Crystal; Space group; Case; Method; Remark; Result
amorphous Al2O3 film on amorphous In3GaZn2O8; -; "O atom (bonded to 1 H at 1.01 Å, 1 Zn at 2.05 Å and 2 In at 2.19 to 2.34 Å; bonded to the added H; 4.0 Å into the amorphous In3GaZn2O8 from the interface) at an O vacancy with added 2 H (charge +4; 5.7 Å into the amorphous In3GaZn2O8 from the interface) in a stack"; r2SCAN ΔSCF on HSE06 geometries; "atoms' shifts narrowly missed their lab check; one small model of the interface; includes a wider rearrangement of the stack; the passivant doesn't stay bonded at the defect; the defect has rebonded away from its first site"; O 1s core-level shift relative to the same atom in the defect-free structure 2.72 eV
amorphous HfO2 with 6.7 OH per nm²; -; O atom (bonded to Mo) of intact adsorbed MoOCl4, coverage 0.84 per nm²; r2SCAN ΔSCF on r2SCAN+rVV10 geometries; "its lab check passed, but had no case like this; one small patch, and a learned potential made the glass; at best metastable, as a reacted form is lower; a bond of the surface opens"; initial-state component of the O 1s binding energy shift with respect to the substrate line 2.56 eV
layered hexagonal (held flat) AlN with Lu on 8.33% of the cation sites; -; clamped to the wurtzite phase's (0001) plane at +2% biaxial strain, one quasi-random Al44Lu4N48 cell; PBEsol; not checked against measurements; "cell parameter a 3.228 Å; lattice constant c 4.370 Å"
wurtzite gallium mononitride; -; vacancy–vacancy defect pair (Vac_N–Vac_Ga), charge -1, spin 1/2, about C1 symmetry, nucleus: Ga with 4 N at 1.93 to 1.95 Å, 1.93 Å from the atom with the most spin; r2SCAN on HSE06 geometries; -; "nuclear quadrupole coupling constant (NQCC) of gallium-69 -9.48 MHz; net unpaired spin inside the atomic Voronoi polyhedron -0.004 electrons"
Li2La2Ge3; Cmcm; r2SCAN structure, axes a < c < b; HSE06 + Boltzmann transport with a constant relaxation time; "the same calculation in r2SCAN missed its lab check on Hall coefficients for a constant mean free path; a component's sign depends on the scattering that is assumed; so anisotropic that a polycrystal's value can lie far from the mean"; "normal Hall coefficient at 295 K (low field along a, negative for n-type conduction) 3.47 ×10⁻¹⁰ m³/C; low-field ordinary Hall constant at 295 K for a field applied along the b direction (positive if hole-like) 32.9 ×10⁻¹⁰ m³/C; low-field ordinary R_H (295 K, H ∥ c) 60.2 ×10⁻¹⁰ m³/C; directional mean of the ordinary Hall coefficient for ω_cτ ≪ 1 at 295 K (R_H < 0 for electrons) 32.2 ×10⁻¹⁰ m³/C"
Co (cobalt metal); #225; cleavage fracture on (100) planes, cut between atomic planes 1.73 Å apart; PBEsol; -; "cohesive stress at a rigid separation of 0.15 Å 18.5 GPa; cohesive stress at a rigid separation of 0.3 Å 30.1 GPa; cohesive stress at a rigid separation of 0.45 Å 36.5 GPa; cohesive stress at a rigid separation of 0.6 Å 38.9 GPa; cohesive stress at a rigid separation of 0.64 Å 39.0 GPa; cohesive stress at a rigid separation of 0.8 Å 37.7 GPa"
gas-phase dissociation InCp → In + Cp; -; -; CCSD(T)//ωB97X-D3(BJ); not checked against measurements; dissociation energy at 0 K 3.24 eV
alpha-quartz silicon(IV) oxide; #154; C–C defect pair (C_Si–C_O), charge +1, C1 symmetry, local vibrational mode: the 3rd highest of 3; PBEsol at r2SCAN's lattice; "its lab check passed, but had no case like this; may lie within the host's longitudinal optical band"; harmonic vibrational frequency 1287 1/cm
Cu4O3; #70; -; RPBE//rev-vdW-DF2; "not checked against measurements; open d shells are described poorly without a U"; "formation free energy at 200 °C including harmonic vibrational contributions, with solid Cu and O2 gas at 1 bar as reference states -0.214 eV atom⁻¹; formation free energy at 300 °C including harmonic vibrational contributions, with solid Cu and O2 gas at 1 bar as reference states -0.177 eV atom⁻¹; formation free energy at 400 °C including harmonic vibrational contributions, with solid Cu and O2 gas at 1 bar as reference states -0.141 eV atom⁻¹"
WC (tungsten monocarbide); #187; suspended (11-20)-oriented film, 1.17 nm in thickness,, 8 atomic layers, 300 K, current along [1-100]; PBEsol on rescaled r2SCAN geometries; "not checked against measurements; functionals differ widely on its moments"; "ballistic conductance divided by width (G_b/W) 4.60 G₀/nm; area-specific ballistic conductance G_bal/A 0.307 ×10¹⁵ S/m²; ratio of ballistic conductance per cross-sectional area to that of the bulk 1.01; ratio of electrical conductivity to that of the bulk for a common constant relaxation time 0.641"
an α-In2Se3-type monolayer of Ga2S3; -; at -4% biaxial strain, in a form that is polar, but stacked as AbBaC, on the polar form's lattice; r2SCAN+rVV10; not checked against measurements; relative energy with respect to the polar structure 11.73 meV per 5-atom cell
Pt adatom on a free-standing 1H-NbS2 monolayer containing a single top-layer S vacancy; -; at the transition state for passing through; rev-vdW-DF2; -; "out-of-plane position relative to the sheet center plane -0.24 Å; Bader charge of Pt -0.29 e; Hirshfeld magnetic moment of Pt 0.00 Bohr magnetons; net spin moment 0 Bohr magnetons; shortest platinum–sulfur distance 2.31 Å; shortest platinum–niobium distance 2.68 Å"